- Nb₇HfC₂N₆ [Pmm2, No. 25]: revTPSS density of states within about 0.4 eV of the Fermi level 0.438 states/eV per atom
- spinel V₃O₄, -1.2% (001) biaxial strain: AM05 density of states within about 0.4 eV of the Fermi level 0.870 states/eV per atom, spin polarisation near the Fermi level 59.35 %, largest spin moment on one atom 2.166 μB
- AgCu4As3S4 [Pm], +1.5% biaxial strain in the (001) plane, other dimensions held: PBE density of states within about 0.4 eV of the Fermi level 0.337 states/eV per atom, energy relative to the unstrained cell 3.678 meV/atom, mean in-plane stress, positive in tension 1.959 GPa
- Ta₃Ti₂WN₆ (tantalum titanium tungsten nitride) [P3, No. 143], +2.4% biaxial strain in (0001), no Poisson relaxation: PBE density of states within about 0.4 eV of the Fermi level 0.150 states/eV per atom, energy relative to the unstrained cell 26.58 meV/atom, mean in-plane stress, positive in tension 15.38 GPa
- AuCu₃Sn₄ intermetallic [C2, No. 5], +0.5% (001) biaxial strain: r2SCAN+rVV10 density of states within about 0.4 eV of the Fermi level 0.314 states/eV per atom
- Ti [Fm-3m]: LAK density of states within about 0.4 eV of the Fermi level 1.451 states/eV per atom
- TiRuIr₂O₈ (titanium ruthenium iridium oxide) [Cmm2, No. 35], -0.8% uniaxial deformation along [010]: PBE density of states within about 0.4 eV of the Fermi level 0.495 states/eV per atom, energy relative to the unstrained cell 0.893 meV/atom, uniaxial stress, positive in tension -3.054 GPa
- Pd4SiGe3 [P21/m], at 9 GPa: PBEsol density of states within about 0.4 eV of the Fermi level 0.262 states/eV per atom
- HfNbN₂ (hafnium niobium nitride) [P-6, No. 174], at the lattice parameters of HfWN₂: PBE density of states within about 0.4 eV of the Fermi level 0.378 states/eV per atom
- La₄PdNiO₈ (lanthanum palladium nickel oxide) [C2/m, No. 12], under 4.5 GPa pressure: PBEsol (remark: not the ground state) density of states within about 0.4 eV of the Fermi level 0.161 states/eV per atom, spin polarisation near the Fermi level -19.88 %, largest spin moment on one atom 0.812 μB
- MoV3O8 [Cm], at 6 GPa: LDA density of states within about 0.4 eV of the Fermi level 0.402 states/eV per atom
- PtMn intermetallic [P4/mmm, No. 123], shear strain of +4.5% between the [100] and [001] directions: RPBE density of states within about 0.4 eV of the Fermi level 0.504 states/eV per atom, largest spin moment on one atom 3.658 μB; vs observed: unstrained PtMn (P4/mmm): ordered moment = 4.3 μB (for Mn, neutron diffraction)
- MoCrSb₄ (molybdenum chromium antimonide) [P2, No. 3], -1% (010) biaxial strain: PBE density of states within about 0.4 eV of the Fermi level 0.632 states/eV per atom, largest spin moment on one atom 2.701 μB, energy relative to the unstrained cell 2.613 meV/atom, mean in-plane stress, positive in tension -1.845 GPa
- Nb2Re2Se7Te [Pm]: PBE+D3(BJ) density of states within about 0.4 eV of the Fermi level 0.524 states/eV per atom
- YNi₄B (yttrium nickel boride) [P6/mmm, No. 191]: r2SCAN density of states within about 0.4 eV of the Fermi level 0.527 states/eV per atom
- Pt₄Pd₃NiSi₈ (platinum palladium nickel silicide) [Pm, No. 6], +2% (001) biaxial strain: PBEsol density of states within about 0.4 eV of the Fermi level 0.282 states/eV per atom, mean in-plane stress, positive in tension 5.447 GPa
- HfTaTi₂O₈ (hafnium tantalum titanium oxide) [P-4m2, No. 115]: PBE (remark: doubtful) density of states within about 0.4 eV of the Fermi level 0.332 states/eV per atom, spin polarisation near the Fermi level 76.34 %
- MnPt₂Ni₉ intermetallic [P-3m1, No. 164]: r2SCAN density of states within about 0.4 eV of the Fermi level 0.846 states/eV per atom, spin polarisation near the Fermi level -58.82 %, largest spin moment on one atom 3.742 μB
- CrN [I4/mmm]: SCAN (remark: doubtful) density of states within about 0.4 eV of the Fermi level 0.071 states/eV per atom
- La₃FeAl₂O₉ (lanthanum iron aluminum oxide) [P4/mmm, No. 123], -3.6% (001) biaxial strain: PBEsol density of states within about 0.4 eV of the Fermi level 0.146 states/eV per atom, spin polarisation near the Fermi level -37.42 %, largest spin moment on one atom 1.884 μB, energy relative to the unstrained cell 40.71 meV/atom, mean in-plane stress, positive in tension -17.88 GPa
- VMnNP [Cc, No. 9], +0.8% (001) biaxial strain: PBEsol (remark: doubtful: the average over energy may be far from the value at the Fermi level itself, and can even change the other way) density of states within about 0.4 eV of the Fermi level 0.787 states/eV per atom
- ordered Zr₀.₅Ti₁.₅NbN₃ [P4/mmm, No. 123]: WC density of states within about 0.4 eV of the Fermi level 0.443 states/eV per atom
- MnZn₃ intermetallic [P4/mmm, No. 123], +2.25% (100) biaxial strain: PBEsol density of states within about 0.4 eV of the Fermi level 0.472 states/eV per atom, largest spin moment on one atom 2.934 μB; vs observed: unstrained MnZn3 (α): ordered moment = 2.5 μB (for Mn, neutron diffraction)
- orthorhombic NiGe: PBE density of states within about 0.4 eV of the Fermi level 0.342 states/eV per atom
- TiMoN₂ (titanium molybdenum nitride) [C2/m, No. 12]: PBE density of states within about 0.4 eV of the Fermi level 0.360 states/eV per atom
- La₄B₂N₅ [C2/m, No. 12], +1.6% uniaxial deformation along [100]: PBEsol density of states within about 0.4 eV of the Fermi level 0.143 states/eV per atom, energy relative to the unstrained cell 2.521 meV/atom, uniaxial stress, positive in tension 3.478 GPa
- Li₆In₅Al intermetallic [P3m1, No. 156], under 10 GPa pressure: PBE density of states within about 0.4 eV of the Fermi level 0.143 states/eV per atom
- Mo₂Si₅C₇ [R3m, No. 160], under 2 GPa pressure: GFN1-xTB (tight binding) density of states within about 0.4 eV of the Fermi level 0.396 states/eV per atom
- Cu3Au-type Pt₃Zn: r2SCAN density of states within about 0.4 eV of the Fermi level 0.765 states/eV per atom
- Au4NiAgSn6 [P3m1]: PBE density of states within about 0.4 eV of the Fermi level 0.384 states/eV per atom
- Zr₅CuSb₃ (zirconium copper antimonide) [P6₃/mcm, No. 193]: PBEsol density of states within about 0.4 eV of the Fermi level 0.623 states/eV per atom
- Cu₁₅Al₄ intermetallic [P4/mmm, No. 123], -2% (001) biaxial strain: r2SCAN density of states within about 0.4 eV of the Fermi level 0.293 states/eV per atom, mean in-plane stress, positive in tension -3.523 GPa